First-principles data

Pb2Fe2OS2F2 (space group I4/mmm), at 4 GPa / HSE06 / largest on-site spin moment 3.466 μB